First-principles data

TASK on r²SCAN+rVV10 geometries run on 2H-MoTe₂ (space group P63/mmc) with N replacing 1% of the Te atoms (2.6×10²⁰ cm⁻³), bulk layered structure, periodically repeated neutral impurities, r2SCAN+rVV10 lattice of the pure host, spin-orbit coupling not included (remark: not checked against measurements; its carriers are neither clearly free nor bound) finished: K conduction valley energy referenced to the CBM in the undoped host = 0.026 eV, doping-induced change in the K conduction-valley energy relative to the CBM = -0.048 eV, depth of the K valence valley below the VBM, undoped host = 0.040 eV